First-principles data

PBEsol ΔSCF on HSE06+D3(BJ) geometries gives a W atom (bonded to 5 S at 2.37 to 2.40 Å; 2.4 Å from the defect's centre; 3.0 Å into the monolayer WS2 from the other interface) at an S vacancy (charge 0; 1.5 Å into the monolayer WS2 from the interface) in a stack of a-HfO2/ML-WS2 (remark: atoms' shifts narrowly missed their lab check; one small model of the interface) a W 4f CLS referenced to the mean line inside the monolayer WS2 without the defect of -0.08 eV, an initial-state part of the W 4f shift (relative to the mean line inside the monolayer WS2 without the defect) of 0.00 eV and a final-state (screening) part of the W 4f shift (relative to the mean line inside the monolayer WS2 without the defect) of -0.08 eV.

PBEsol ΔSCF on r2SCAN geometries predicts that a defect pair of substitutional lutetium on the hafnium site and substitutional tungsten on the hafnium site in baddeleyite-type hafnium dioxide (charge +1, atom: W with 7 O at 1.86 to 2.21 Å, part of the defect) (remark: such values missed their lab check, which had only other elements) has a W 4f core-level shift with respect to W_Hf in the +2 charge state of -0.27 eV.